Computed values

crystal, space group, functional, incompressibility [GPa]
Ba₂ZnSeO₆, Fm-3m, vdW-DF3-opt2, 125